Relaxed structures from a DFT study of interstitial H at the Si core of the 30° Shockley partial in SiC (F-43m)

They can include metastable forms and reference structures, such as a clean host or a free molecule. Learned potentials proposed many of the starting structures, and made any amorphous part.

The defect in the dipole's cell (C288HSi288, net moment 1 μB), relaxed in r2SCAN:
577
Lattice="16.4965 -15.1155 0.7512 15.6266 15.1155 -0.6638 0 0 12.3218" pbc="T T T"
C 9.609 7.226 -0.269
Si 20.339 5.346 -0.17
C 20.321 7.224 -0.174
Si 11.404 7.853 -0.188
Si 22.092 7.855 -0.231
C 11.424 9.748 -0.167
C 16.851 2.196 -0.056
Si 13.271 2.824 -0.092
Si 18.615 2.83 -0.082
C 13.222 4.71 -0.142
C 18.571 4.713 -0.126
Si 15.003 5.337 -0.123
C 14.986 7.223 -0.133
Si 16.766 7.85 -0.13
C 16.771 9.736 -0.105
Si 13.22 10.37 -0.107
Si 18.548 10.361 -0.124
C 18.57 12.246 -0.072
Si 11.666 0.299 0.04
C 13.27 12.261 -0.037
Si 15.07 12.897 -0.019
C 9.974 -0.365 0.114
Si 9.988 -2.254 0.228
Si 20.629 -2.191 0.18
C 22.52 -5.335 0.32
C 24.323 -2.766 0.342
Si 8.252 -4.818 0.364
Si 24.316 -4.686 0.392
C 8.273 -2.998 0.359
C 6.463 -5.395 0.451
Si 4.707 -2.236 0.546
Si 26.152 -2.174 0.652
C 4.737 -0.339 0.657
Si 3.051 0.318 0.743
C 31.69 -0.322 0.844
Si 29.938 0.318 0.897
C 3.239 2.21 0.913
C 26.309 -0.284 0.951
Si 5.06 2.82 0.974
Si 26.526 2.897 1.136
C 5.099 4.713 1.058
C 26.545 4.767 1.168
Si 6.905 5.319 1.19
Si 8.709 7.871 1.244
C 7.369 -0.504 1.258
C 8.785 2.144 1.317
C 24.754 2.346 1.254
C 10.525 4.7 1.33
Si 22.994 5.384 1.283
C 22.984 7.251 1.292
Si 10.565 2.808 1.385
Si 21.27 2.844 1.397
C 15.902 4.71 1.425
C 21.235 4.727 1.361
Si 12.313 5.333 1.381
Si 17.676 5.339 1.414
C 12.304 7.225 1.366
C 17.657 7.223 1.406
Si 19.432 7.85 1.377
Si 14.092 7.851 1.405
C 14.106 9.741 1.432
C 19.43 9.73 1.397
Si 15.893 10.368 1.447
C 23.089 -0.31 1.485
Si 19.598 0.319 1.547
C 14.179 2.194 1.472
C 19.514 2.204 1.461
Si 15.949 2.825 1.471
C 15.935 12.259 1.508
Si 17.722 12.893 1.496
C 12.523 -0.326 1.618
C 17.843 -0.318 1.581
Si 9.001 0.267 1.57
Si 14.277 0.309 1.581
Si 24.73 0.527 1.588
C 14.407 -12.902 1.692
Si 16.189 -12.272 1.671
C 16.233 -10.381 1.73
Si 18.019 -9.755 1.742
Si 16.219 -4.72 1.738
C 16.171 -2.834 1.688
Si 12.608 -2.211 1.706
Si 17.94 -2.203 1.684
Si 12.691 -9.736 1.778
C 12.691 -7.856 1.796
C 18.032 -7.864 1.765
Si 14.465 -7.231 1.765
Si 19.82 -7.238 1.801
C 14.445 -5.348 1.752
C 19.811 -5.347 1.782
Si 10.887 -4.736 1.815
Si 21.598 -4.713 1.83
C 10.854 -2.854 1.78
C 21.556 -2.823 1.765
Si 7.359 -2.306 1.84
Si 23.335 -2.161 1.789
C 23.416 -7.886 1.921
Si 9.135 -7.25 1.894
C 9.124 -5.382 1.907
C 25.221 -5.332 1.969
Si 5.576 -4.767 2.007
C 5.59 -2.895 2.036
Si 27.026 -4.727 2.113
Si 5.799 0.272 2.114
C 27.067 -2.833 2.188
Si 28.886 -2.216 2.262
C 2.194 -0.327 2.276
Si 0.448 0.315 2.326
C 29.034 -0.321 2.414
Si 27.301 0.325 2.501
C 5.99 2.152 2.505
C 27.381 2.226 2.644
Si 25.661 5.386 2.73
Si 7.817 2.744 2.78
Si 23.891 2.946 2.823
C 7.814 4.663 2.767
C 23.877 4.798 2.813
Si 9.607 5.32 2.842
C 9.608 7.228 2.811
Si 22.095 7.864 2.85
C 22.163 2.225 2.936
C 13.219 4.706 2.939
Si 20.341 5.35 2.909
C 14.987 7.223 2.948
C 20.323 7.23 2.905
Si 11.404 7.854 2.893
C 11.421 9.751 2.914
Si 22.221 0.333 3.035
C 11.482 2.182 2.967
C 16.854 2.198 3.022
Si 13.265 2.818 2.991
Si 18.616 2.832 2.996
C 18.573 4.715 2.953
Si 15.001 5.335 2.958
Si 16.768 7.851 2.951
C 16.777 9.74 2.976
Si 13.217 10.371 2.974
Si 18.558 10.366 2.956
C 13.262 12.263 3.046
C 18.601 12.257 3.007
C 15.188 -0.321 3.126
C 20.484 -0.309 3.114
Si 11.584 0.301 3.133
Si 16.94 0.312 3.106
Si 15.06 12.897 3.063
C 17.063 -12.904 3.2
Si 18.859 -12.275 3.212
C 13.51 -2.841 3.245
C 18.853 -2.832 3.249
Si 15.27 -2.206 3.216
C 9.79 -0.345 3.216
Si 13.532 -12.265 3.251
C 13.568 -10.375 3.302
C 18.907 -10.384 3.283
Si 20.703 -9.763 3.339
Si 15.348 -9.749 3.28
C 15.355 -7.861 3.301
Si 11.802 -7.236 3.349
Si 17.136 -7.234 3.302
C 11.785 -5.359 3.34
C 17.12 -5.347 3.288
Si 13.551 -4.724 3.293
Si 18.902 -4.719 3.305
Si 9.943 -2.221 3.313
Si 20.628 -2.194 3.265
C 10.032 -7.867 3.408
C 20.722 -7.865 3.355
Si 22.517 -7.238 3.432
C 22.522 -5.329 3.4
C 24.331 -2.747 3.416
C 6.456 -5.377 3.532
Si 8.217 -4.738 3.451
Si 24.318 -4.676 3.471
C 8.179 -2.82 3.451
Si 4.769 -2.245 3.623
Si 26.182 -2.185 3.731
C 4.949 -0.351 3.714
Si 3.149 0.302 3.806
C 31.661 -0.323 3.927
C 26.423 -0.316 4.041
Si 29.915 0.319 3.983
Si 24.774 0.525 3.955
C 3.263 2.197 3.987
Si 5.075 2.809 4.047
C 5.105 4.708 4.131
Si 26.54 2.903 4.218
C 26.551 4.771 4.248
C 24.783 2.339 4.34
Si 6.907 5.319 4.267
Si 8.708 7.875 4.324
C 8.751 2.125 4.417
C 10.517 4.692 4.412
C 21.231 4.732 4.44
Si 22.992 5.386 4.373
C 12.302 7.222 4.446
C 22.983 7.253 4.375
C 14.181 2.194 4.55
C 19.508 2.206 4.541
Si 10.552 2.795 4.472
Si 21.263 2.852 4.477
C 15.903 4.71 4.505
Si 12.31 5.329 4.462
Si 17.677 5.338 4.494
C 17.657 7.222 4.486
Si 14.091 7.85 4.485
Si 19.431 7.848 4.458
C 14.106 9.74 4.511
C 19.428 9.727 4.482
Si 15.893 10.368 4.525
C 23.191 -0.269 4.592
Si 14.282 0.308 4.643
Si 19.578 0.32 4.632
Si 15.951 2.825 4.55
C 15.936 12.259 4.583
Si 17.724 12.895 4.567
C 12.531 -0.329 4.667
C 17.829 -0.318 4.663
C 14.399 -12.901 4.771
Si 16.184 -12.27 4.751
C 16.231 -10.38 4.811
Si 18.018 -9.751 4.823
C 18.033 -7.861 4.845
Si 14.466 -7.231 4.847
C 14.445 -5.347 4.835
Si 16.219 -4.72 4.82
C 10.855 -2.859 4.835
C 16.169 -2.835 4.771
C 21.573 -2.808 4.845
Si 12.608 -2.214 4.773
Si 17.937 -2.203 4.766
Si 8.928 0.26 4.822
Si 12.695 -9.734 4.86
C 12.692 -7.855 4.879
Si 19.822 -7.234 4.882
C 19.815 -5.341 4.862
Si 10.888 -4.739 4.882
Si 21.605 -4.703 4.912
Si 23.362 -2.136 4.878
C 23.417 -7.886 4.999
Si 9.135 -7.252 4.957
C 9.125 -5.386 4.954
C 25.218 -5.327 5.05
Si 5.573 -4.771 5.1
C 5.577 -2.904 5.149
Si 7.336 -2.299 5.101
Si 27.025 -4.726 5.198
C 27.064 -2.834 5.28
Si 28.88 -2.21 5.349
C 2.204 -0.324 5.321
Si 0.453 0.315 5.382
Si 5.722 0.289 5.367
C 29.017 -0.315 5.512
Si 27.269 0.345 5.588
C 5.957 2.177 5.603
C 7.341 -0.492 5.681
C 27.386 2.234 5.724
C 7.808 4.672 5.849
Si 25.656 5.384 5.81
Si 7.798 2.759 5.871
Si 23.896 2.894 5.895
C 23.882 4.768 5.892
Si 9.605 5.322 5.923
C 9.608 7.229 5.89
Si 22.092 7.856 5.932
C 11.499 2.184 6.045
C 22.152 2.236 6.008
C 13.222 4.71 6.019
C 18.571 4.714 6.034
Si 15.003 5.337 6.038
Si 20.339 5.348 5.991
C 14.986 7.223 6.028
C 20.321 7.225 5.986
Si 16.766 7.85 6.031
Si 11.404 7.854 5.973
C 11.422 9.75 5.995
Si 18.548 10.361 6.037
Si 22.224 0.358 6.084
C 16.851 2.196 6.104
Si 13.271 2.824 6.069
Si 18.614 2.83 6.077
C 16.771 9.736 6.056
Si 13.218 10.371 6.054
C 18.57 12.246 6.089
C 13.268 12.263 6.124
Si 15.068 12.898 6.143
C 15.172 -0.321 6.21
C 20.483 -0.305 6.17
Si 11.667 0.299 6.201
Si 16.933 0.311 6.19
C 17.066 -12.904 6.274
Si 13.533 -12.263 6.333
Si 18.862 -12.276 6.286
C 13.499 -2.837 6.326
C 18.855 -2.831 6.327
Si 15.263 -2.206 6.297
Si 20.629 -2.187 6.339
C 9.974 -0.365 6.276
C 13.57 -10.375 6.383
C 18.908 -10.385 6.358
Si 20.705 -9.767 6.415
Si 15.349 -9.748 6.361
C 15.356 -7.861 6.382
C 20.723 -7.868 6.435
Si 11.797 -7.233 6.429
Si 17.137 -7.234 6.382
C 11.776 -5.353 6.422
C 17.121 -5.347 6.368
Si 13.546 -4.722 6.374
Si 18.902 -4.718 6.385
Si 9.988 -2.254 6.389
C 10.023 -7.857 6.489
Si 22.517 -7.24 6.512
C 22.521 -5.33 6.481
Si 8.252 -4.818 6.526
C 8.273 -2.997 6.521
C 24.324 -2.749 6.503
C 6.463 -5.395 6.613
Si 24.315 -4.676 6.556
Si 4.707 -2.236 6.708
Si 26.155 -2.169 6.811
C 4.737 -0.339 6.818
Si 3.05 0.318 6.904
C 31.686 -0.322 7.004
C 26.328 -0.278 7.084
Si 29.933 0.319 7.055
C 3.238 2.209 7.074
Si 5.059 2.82 7.135
C 5.099 4.713 7.219
Si 26.528 2.887 7.293
C 26.544 4.759 7.327
C 7.369 -0.504 7.42
C 24.761 2.308 7.422
Si 6.904 5.318 7.351
Si 22.995 5.381 7.447
Si 8.708 7.872 7.404
C 8.785 2.144 7.478
Si 10.565 2.809 7.545
C 10.525 4.701 7.49
C 21.233 4.731 7.522
Si 12.313 5.334 7.542
C 12.304 7.225 7.526
C 22.984 7.249 7.455
Si 19.432 7.849 7.538
C 23.043 -0.285 7.618
C 14.179 2.194 7.633
C 19.512 2.205 7.622
Si 15.95 2.825 7.633
Si 21.265 2.851 7.557
C 15.902 4.71 7.586
Si 17.676 5.339 7.575
C 17.657 7.222 7.567
Si 14.092 7.851 7.566
C 14.105 9.742 7.593
C 19.43 9.73 7.559
Si 15.892 10.369 7.608
C 17.842 -0.318 7.743
Si 9.001 0.267 7.731
Si 14.278 0.309 7.743
Si 19.596 0.32 7.707
Si 24.72 0.46 7.675
C 15.934 12.259 7.669
Si 17.721 12.893 7.657
Si 16.189 -12.272 7.831
C 16.171 -2.835 7.849
Si 17.941 -2.204 7.845
C 12.523 -0.326 7.78
C 14.405 -12.901 7.851
C 16.233 -10.381 7.891
Si 18.019 -9.755 7.903
Si 12.691 -9.739 7.939
C 18.032 -7.864 7.926
Si 14.465 -7.232 7.926
C 14.445 -5.348 7.913
C 19.81 -5.347 7.943
Si 16.219 -4.72 7.899
C 10.854 -2.855 7.941
C 21.556 -2.821 7.926
Si 12.608 -2.211 7.867
C 12.69 -7.859 7.957
Si 19.82 -7.238 7.962
Si 10.887 -4.737 7.976
Si 21.598 -4.711 7.993
Si 7.359 -2.306 8.001
Si 23.336 -2.145 7.957
C 23.415 -7.887 8.081
Si 9.135 -7.251 8.056
C 9.124 -5.383 8.069
C 25.218 -5.332 8.131
Si 5.576 -4.766 8.168
C 5.59 -2.894 8.197
Si 27.022 -4.724 8.276
Si 5.799 0.272 8.274
C 27.061 -2.827 8.35
Si 28.881 -2.214 8.424
C 2.192 -0.327 8.437
Si 0.445 0.315 8.487
C 29.03 -0.319 8.574
Si 27.304 0.341 8.663
C 5.99 2.152 8.665
C 27.389 2.233 8.804
H 24.806 -0.646 8.861
Si 7.817 2.743 8.941
C 7.813 4.662 8.928
Si 25.661 5.379 8.89
Si 23.889 2.924 8.981
C 23.88 4.782 8.972
Si 9.607 5.319 9.003
C 9.608 7.226 8.971
Si 22.094 7.864 9.011
C 11.482 2.183 9.128
C 22.154 2.235 9.098
C 13.219 4.706 9.099
C 18.573 4.715 9.114
Si 15.001 5.335 9.119
Si 20.341 5.349 9.071
C 14.987 7.223 9.108
C 20.323 7.229 9.067
Si 11.403 7.855 9.053
Si 16.768 7.851 9.112
C 16.777 9.74 9.136
C 11.42 9.752 9.075
Si 13.216 10.372 9.135
Si 18.558 10.366 9.117
Si 22.22 0.351 9.185
C 16.854 2.197 9.184
Si 13.265 2.818 9.152
Si 18.617 2.831 9.158
C 13.26 12.265 9.207
C 18.601 12.257 9.167
Si 15.058 12.897 9.224
C 15.19 -0.321 9.288
C 20.487 -0.309 9.278
Si 11.584 0.301 9.294
Si 16.943 0.311 9.269
C 17.062 -12.904 9.361
Si 13.537 -12.261 9.412
Si 18.858 -12.276 9.373
C 18.906 -10.385 9.444
Si 15.349 -9.748 9.441
C 17.12 -5.347 9.449
C 13.51 -2.842 9.406
C 18.853 -2.832 9.41
Si 15.27 -2.207 9.377
Si 20.628 -2.195 9.425
C 9.79 -0.345 9.376
C 13.57 -10.374 9.463
Si 20.702 -9.765 9.5
C 15.355 -7.861 9.462
C 20.72 -7.869 9.517
Si 11.801 -7.238 9.509
Si 17.136 -7.234 9.462
C 11.785 -5.36 9.501
Si 13.551 -4.725 9.454
Si 18.901 -4.719 9.465
Si 9.943 -2.221 9.474
C 10.031 -7.871 9.569
Si 22.514 -7.243 9.593
C 22.516 -5.338 9.561
Si 8.217 -4.739 9.612
Si 24.313 -4.695 9.641
C 8.179 -2.82 9.612
C 24.319 -2.785 9.594
C 6.455 -5.377 9.693
Si 4.768 -2.245 9.783
Si 26.17 -2.178 9.892
C 4.949 -0.351 9.875
Si 3.149 0.302 9.967
C 31.658 -0.322 10.089
Si 29.911 0.32 10.148
C 3.262 2.197 10.148
C 26.443 -0.295 10.225
Si 24.777 0.485 10.172
Si 5.074 2.808 10.208
C 5.105 4.707 10.292
Si 26.542 2.896 10.381
C 26.55 4.765 10.41
Si 6.907 5.316 10.428
C 24.785 2.315 10.497
Si 22.993 5.383 10.529
C 22.983 7.251 10.532
Si 8.71 7.868 10.486
C 8.751 2.125 10.578
Si 10.551 2.795 10.633
Si 21.263 2.85 10.642
C 10.517 4.691 10.573
C 21.232 4.73 10.604
Si 12.31 5.329 10.623
C 12.302 7.222 10.606
C 17.656 7.222 10.647
Si 14.091 7.85 10.645
Si 19.431 7.848 10.619
C 19.428 9.727 10.643
C 14.181 2.194 10.71
C 19.509 2.205 10.704
Si 15.951 2.825 10.712
C 15.903 4.71 10.666
Si 17.676 5.338 10.655
C 14.106 9.74 10.671
Si 15.893 10.368 10.686
C 15.936 12.259 10.743
Si 17.724 12.895 10.728
C 12.531 -0.329 10.827
C 17.835 -0.318 10.827
C 23.193 -0.288 10.752
Si 14.282 0.308 10.805
Si 19.587 0.32 10.798
C 14.398 -12.9 10.934
Si 16.183 -12.27 10.913
C 16.17 -2.835 10.932
Si 12.608 -2.214 10.934
Si 17.938 -2.203 10.927
C 16.23 -10.38 10.972
Si 18.017 -9.752 10.984
Si 12.694 -9.736 11.021
C 12.691 -7.856 11.04
C 18.031 -7.862 11.006
Si 14.465 -7.231 11.008
Si 19.82 -7.237 11.043
C 14.445 -5.348 10.996
C 19.812 -5.344 11.023
Si 10.888 -4.74 11.043
Si 16.219 -4.72 10.981
C 10.855 -2.86 10.996
C 21.567 -2.815 11.007
Si 23.358 -2.164 11.044
Si 8.928 0.26 10.983
Si 9.135 -7.254 11.116
C 9.125 -5.387 11.114
Si 21.602 -4.709 11.072
C 23.416 -7.889 11.16
C 25.221 -5.34 11.214
Si 5.573 -4.771 11.26
C 5.577 -2.904 11.31
Si 7.336 -2.299 11.262
Si 27.023 -4.727 11.359
C 27.062 -2.831 11.442
Si 28.879 -2.209 11.512
C 2.204 -0.324 11.481
Si 0.453 0.315 11.543
Si 5.721 0.289 11.528
C 29.018 -0.314 11.683
C 7.34 -0.492 11.842
Si 27.273 0.348 11.775
C 5.957 2.176 11.764
C 27.386 2.237 11.897
Si 7.798 2.758 12.032
C 7.808 4.671 12.01
C 23.881 4.771 12.046
Si 25.656 5.384 11.97
Si 23.895 2.899 12.052
Si 9.605 5.32 12.085
C 11.499 2.184 12.206
C 22.159 2.222 12.171
C 20.501 -0.306 12.34
Si 22.253 0.34 12.261
C 17.066 -12.905 12.435
Si 18.862 -12.276 12.447
C 15.173 -0.32 12.371
Si 16.934 0.311 12.351
Si 13.534 -12.262 12.498
C 13.57 -10.374 12.545
C 18.908 -10.385 12.519
Si 15.349 -9.748 12.523
C 15.356 -7.861 12.543
Si 17.136 -7.234 12.543
C 17.121 -5.347 12.529
Si 13.546 -4.721 12.535
Si 18.902 -4.719 12.546
C 13.499 -2.837 12.487
C 18.855 -2.831 12.489
Si 15.264 -2.205 12.458
Si 20.705 -9.768 12.576
C 10.023 -7.856 12.649
C 20.722 -7.87 12.595
Si 11.797 -7.233 12.59
C 11.776 -5.353 12.583
Si 22.516 -7.243 12.673
